[r2SCAN] Al5GaSb6 in P-4m2 (remark: without LO-TO splitting): highest phonon wavenumber at q = 0 (without LO–TO splitting) = 343 cm^-1
[MS0] chalcopyrite MgSiN2 in I-42d: average volume per atom = 10.5 Å3/atom
[PET-OMat-S (machine-learned potential)] HgCd2SeTe2 in Cm: bulk modulus B = 36 GPa
[HSE06] InScS2 in R-3m: calculated energy band gap = 0.83 eV
[r2SCAN] Cd4BeTe5 in I-4: electron effective mass m* = 0.12 m_e
[GFN1-xTB (tight binding)] In6NP4As in P3m1, at 1 GPa (remark: without LO-TO splitting): highest phonon wavenumber at q = 0 (without LO–TO splitting) = 411 cm^-1
[HSE12s] NiAs-type TiAs, +3% [11-20]/[1-100] shear strain: calculated energy band gap = 0.00 eV
[r2SCAN] Ga6P5As in P-4m2: lowest Γ-point phonon frequency excluding acoustic modes (imaginary reported as negative) = 66.67 cm^-1, average κ_L at room temperature = 48.39 W m-1 K-1, κ_lat ⊥ c at room temperature = 53.92 W m-1 K-1, phonon thermal conductivity along the c-axis at room temperature = 37.32 W m-1 K-1, orientation-averaged phonon thermal conductivity at room temperature for isotopically pure material = 50.58 W m-1 K-1